We ran PBEsol on D023 zirconium trialuminide (r2SCAN structure) and found that its product of bulk resistivity and electron mean free path for current along a, with constant mean free path is 16.1 ×10⁻¹⁶ Ω m², its product of bulk resistivity and electron mean free path for current along c, with constant mean free path is 30.8 ×10⁻¹⁶ Ω m² and its ρ·λ (constant-MFP model, with ρ taken as 3/Tr σ) is 19.1 ×10⁻¹⁶ Ω m².

We ran LAK + Boltzmann transport with a constant mean free path on hexagonal ZnNiLa (P-62m, no. 189) (r2SCAN structure) (remark: the same calculation in r2SCAN missed its lab check) and found that its ordinary Hall coefficient for B ∥ a and ωcτ ≪ 1 at 295 K (RH < 0 for electrons) is -1.56 ×10⁻¹⁰ m³/C, its low-field ordinary Hall coeff. (295 K, B ∥ c, n-type negative) is 1.90 ×10⁻¹⁰ m³/C and its ordinary ⟨RH⟩ (295 K, B → 0, orientation average) is -0.411 ×10⁻¹⁰ m³/C.

When RuO4 adsorbed on a full inhibitor layer of 2,2,6,6-tetramethyl-3,5-heptanedione (enol) (bound by Hthd → C11H19O2* + ½ H2; 1.3 per nm²) on clean Cu(111) (1.48 nm² cell) is calculated with transition-state theory on optB88-vdW//r2SCAN+rVV10 (remark: not checked against measurements; the inhibitors move aside, over an unknown barrier; with estimated vibrations), the Arrhenius parameter Ea of molecular desorption at 250 °C is 3.21 eV, the log10 of the first-order rate constant for molecular desorption in s⁻¹ at 150 °C is -21.2, the log10 of the first-order rate constant for molecular desorption in s⁻¹ at 250 °C is -13.9 and the log10 of the first-order rate constant for molecular desorption in s⁻¹ at 350 °C is -8.9.

When an O atom (bonded to 2 In and 1 Ga; 2.86 Å from the defect) at interstitial H (charge -1; as H on metal; nearest metals In at 2.0 Å, In at 2.1 Å, In at 2.3 Å, Zn at 2.8 Å and Ga at 3.4 Å) in amorphous indium gallium zinc oxide with an atomic ratio of In:Ga:Zn = 5:1:3 is calculated with r2SCAN (remark: not checked against measurements; a learned potential made the glass; usually not the lowest form at this charge; without the cell's charged background, about 0.2 eV higher per unit of positive charge; with the core hole its sign may differ), the initial-state chemical shift of the O 1s binding energy from its mean in the defect-free film is -0.10 eV and the initial-state contribution to the O 1s binding energy shift, referenced to the same atom with no defect present is 0.02 eV.

We ran LAK on r2SCAN geometries on a Zn atom (bonded to 5 O; 2.67 Å from the defect) at interstitial H (charge +1; as a hydroxyl; nearest metals Ga at 2.4 Å, Ga at 2.7 Å, Zn at 2.7 Å, Ga at 2.8 Å and Ga at 3.2 Å) in non-crystalline InGaZnO4 (remark: such values missed their lab check; a learned potential made the glass; includes a lasting rearrangement of the glass) and found that its QCC C_Q for Zn-67 is -11.3 MHz.

We ran RPBE//rev-vdW-DF2 on the reaction Al(N(CH3)2)3(g) + Rh(CH2CHCH2)(CO)2(g) → RhAl(s) + CH3CHCH2(g) + HN(CH3)2(g) + 2 CH3NCH2(g) + 2 CO(g) (remark: this method missed its lab check, putting depositions too far uphill) and found that its ΔE_elec of reaction is 1.00 eV, its free energy of reaction, ΔGr, at 200 °C and a partial pressure of 1 bar for each gas is -2.19 eV, its free energy of reaction, ΔGr, at 300 °C and a partial pressure of 1 bar for each gas is -2.79 eV and its free energy of reaction, ΔGr, at 400 °C and a partial pressure of 1 bar for each gas is -3.39 eV.

We ran CCSD(T)//PBE0-D3(BJ) on the gas-phase reaction SiCl3(NHEt) → SiHCl3 + HN=CHMe (remark: not checked against measurements) and found that its single-step barrier height in enthalpy at 298 K is 305.2 kJ/mol.

When the etch step *Ti + *OH + HF(g) → *Ti-F + H2O(g) (HF turning OH into H2O) on TiN(111), with a full layer of O in the places of the next N, and H on one O in three (0.93 nm² cell) is calculated with r2SCAN+rVV10 (remark: not checked against measurements), the forward activation barrier starting from the adsorbed reactant is 1.87 eV, the relative energy of the transition state, with the separated reactants as zero is 1.19 eV and the reverse reaction barrier with an intermediate as the initial state is 1.95 eV.

We ran B2GP-PLYP-D3(BJ)//ωB97X-D3(BJ) on the gas-phase DEA channel Rh(CO)(NO) + e⁻ → Rh(CO) + NO⁻ (remark: not checked against measurements) and found that its thermodynamic threshold (T = 0 K) is 2.72 eV.

We ran r2SCAN+rVV10 on a free-standing (010) film of 6 cation layers cut from monoclinic (P21/c) HfO2 (with 1 × (O added as a peroxide) on each face per 26 Å² cell) (remark: not checked against measurements) and found that its vertical distance from cation layer 1 to cation layer 2, counted from the surface and averaged over the upper and lower faces is 2.365 angstrom, its vertical distance from cation layer 2 to cation layer 3, counted from the surface and averaged over the upper and lower faces is 2.637 angstrom and its vertical distance from cation layer 3 to cation layer 4, counted from the surface and averaged over the upper and lower faces is 2.571 angstrom.

When a Zr atom (in C9H17N2Zr; bonded to 2 N and 5 C, and to 3 Ir of the surface) of reacted ZrCp(NMe2)3 (split into C9H17N2Zr (on Ir) and C2H6N (on Ir)) on clean Ir(111) (coverage 0.98 per nm²) is calculated with r2SCAN on r2SCAN+rVV10 geometries (remark: other products may be lower), the Bader charge on Zr in the ground state is 2.05 e, the q_Bader(Zr) with the core hole (hole charge included) is 1.74 e and the increase in the adsorbate's Bader electron population with the core hole (an overestimate of the charge transfer) is 1.10.

When Be-doped monoclinic HfO2 (P21/c) with Be on 3.12% of cation sites and charge-compensating vacancies on 1.56% of O sites (stress-free, one quasi-random Hf31BeO63 cell) is calculated with r2SCAN+rVV10, the average QTAIM atomic charge of Be is 1.76 e, the average QTAIM atomic charge of Hf is 2.72 e and the average QTAIM atomic charge of O is -1.37 e.

We ran harmonic transition-state theory on optB88-vdW//rev-vdW-DF2 on H loss from cyclo[C(CHCH3)CHCHCHCHCH]* to the surface, giving cyclo[C(CHCH2)CHCHCHCHCH]* + H*, on Mo(110) (remark: the same calculation in rev-vdW-DF2 missed its lab check on barriers) and found that its lg(k_fwd/s⁻¹) at 200 °C is 9.9, its lg(k_fwd/s⁻¹) at 300 °C is 10.5, its lg(k_fwd/s⁻¹) at 400 °C is 10.8 and its lg(k_rev/s⁻¹) at 300 °C, site-normalised, unit coverages is 4.1.

When a surface N atom (bonded to 2 Si, and to Hf of the adsorbate; 1.5 Å below the adsorbate-free surface's top heavy atom) beside the adsorbed product of the step Hf-N-H* + AlCl3 → Hf-N-AlCl2* + HCl (earlier: HfCl4 binds at N-H and loses Cl as HCl, then NH3 replaces the grafted group's Cl with NH2, releasing HCl (three times)) on β-Si3N4 (0001) facet functionalized with NH2 at 6.0/nm² and NH at 6.0/nm² (coverage 0.67 per nm²) is calculated with r2SCAN+rVV10 (remark: the product may have lower forms), the bonded N–Si distance is 1.68 angstrom and the surface–adsorbate N–Hf bond length is 2.17 angstrom.

We ran HSE06 on O-site Si (Si_O) in wurtzite beryllia (P63mc, no. 186) and found that its zero-phonon transition energy for hole capture by the q = 0 defect is 4.84 eV, its dFC (hole capture, initial charge state 0) is 1.13 eV, its average phonon energy ⟨ħω⟩ for hole trapping at a defect of charge 0 is 105 meV, its lower bound on the HR factor for hole capture at charge 0 is 10.8, its classical barrier for nonradiative hole capture in charge state 0 is 3.07 eV and its luminescence peak if a centre of charge 0 captures a hole radiatively is 3.72 eV.

When the reaction Si-H* + Si2Cl6 → Si-Cl* + SiH(SiCl3)Cl2 on 2×1-reconstructed Si(100) with both atoms of each dimer terminated by one H apiece (1.18 nm² cell) is calculated with r2SCAN+rVV10 (remark: not checked against measurements), the E(adsorbed products) − E(separated reactants) is -0.34 eV, the ΔE, separated reactants → separated products is 0.04 eV and the gaseous product desorption energy is 0.38 eV.

We ran HSE06 on polar orthorhombic ZrO2 whose cation sites are 12.5% Al and 6.25% Ti, with 3.12% of the O sites vacant to compensate (stress-free, one quasi-random Zr26Al4Ti2O62 cell, single domain, axis 1 the long one and 3 along the polarization as counted from fluorite) (remark: not checked against measurements; the polar phase is strongly distorted; uncertain, as one strain is very soft) and found that its piezoelectric modulus d33 is -21.4 pm/V, its piezoelectric modulus d31 is -22.6 pm/V, its piezoelectric modulus d32 is -1.7 pm/V, its piezoelectric modulus d15 is -193.9 pm/V and its piezoelectric modulus d24 is 104.4 pm/V.

When a free pair of neutral niobium and xenon atoms (lowest electronic state found, spin-unrestricted) is calculated with scalar-relativistic r2SCAN, the total spin squared ⟨S²⟩ at an interatomic distance of 2.4 Å is 8.76, the total spin squared ⟨S²⟩ at an interatomic distance of 2.6 Å is 8.76, the total spin squared ⟨S²⟩ at an interatomic distance of 2.8 Å is 8.76 and the total spin squared ⟨S²⟩ at an interatomic distance of 3 Å is 8.75.

We ran PBEsol (partly with r2SCAN force constants) + T-matrix and Boltzmann transport on K on In's site in bixbyite In2O3 (Ia-3) (S6-symmetric In site, charge -2, no free-carrier scattering, 1e20 defects/cm³) (remark: the same calculation in r2SCAN missed its lab check on dopants that give free carriers; the defect's scattering is probably a little low; rough, as an atom is too loosely held to be harmonic) and found that its average rate of phonon scattering by defects at 0.5 THz from bond-stiffness changes alone is 0.040 ns⁻¹, its average rate of phonon scattering by defects at 1 THz from bond-stiffness changes alone is 0.81 ns⁻¹, its average rate of phonon scattering by defects at 1.5 THz from bond-stiffness changes alone is 55 ns⁻¹, its average rate of phonon scattering by defects at 2 THz from bond-stiffness changes alone is 20 ns⁻¹, its average rate of phonon scattering by defects at 3 THz from bond-stiffness changes alone is 57 ns⁻¹ and its average rate of phonon scattering by defects at 4 THz from bond-stiffness changes alone is 68 ns⁻¹.

When F interstitial in amorphous Ga-Zn-O (Ga:Zn = 1:5) (at a site where it rests at charge -1 as a fluoride ion, with F bonded to Zn at 1.95 Å, Zn at 2.08 Å, Fermi level at the conduction band minimum, against ½F2) is calculated with r2SCAN (remark: a learned potential made the glass; not checked against measurements; one site in one model), the formation energy at charge -1 is -3.80 eV.

We ran HSE06 on r2SCAN geometries on an In atom (with a share of the trapped electrons; neighbours O at 2.24, 2.31, 2.34, 2.36 and 2.47 Å; nearest metal Zn at 3.04 Å; 3.02 Å from the defect) at interstitial H (charge -1; as a hydroxyl; nearest metals In at 2.7 Å, In at 2.7 Å, In at 3.0 Å, In at 3.3 Å and In at 3.5 Å) in amorphous indium gallium zinc oxide with an atomic ratio of In:Ga:Zn = 3:1:1 (remark: such values missed their lab check, which had only other elements; a learned potential made the glass; it may ionize in a larger cell; metals trap two of the electrons, and in HSE06 such forms are almost never as stable as charge +1) and found that its ¹¹⁵In quadrupolar coupling constant C_Q is -180 MHz and its EFG asymmetry parameter η is 0.77.

When the (110) 180° DW in polar Pca21-phase ZrO2 (a twin that exchanges a and b, by the operation (b,-a,-c)) is calculated with r2SCAN+rVV10 (remark: not checked against measurements), the theoretical electronic band gap (of a single domain, on the supercell's k-mesh) is 4.43 eV, the theoretical electronic band gap (with the walls, on the supercell's k-mesh) is 4.33 eV, the ΔEv (relative to single domain) is 0.03 eV and the change in conduction band minimum from the single-domain value is -0.08 eV.

We ran RPBE//rev-vdW-DF2 on the surface reaction AlClF2_ads → AlF2_ads + Cl_ads on CoAl(110), Al/Co termination and found that its intrinsic activation energy of the surface step, from the adsorbed reactant is 0.11 eV and its ETS relative to the gas-phase reactant is -1.06 eV.

We ran ωB97M-V//ωB97X-D3(BJ) on the gas-phase dissociation InCl(OiPr) → InCl + OiPr (remark: not checked against measurements) and found that its 0 K bond dissociation energy is 1.12 eV.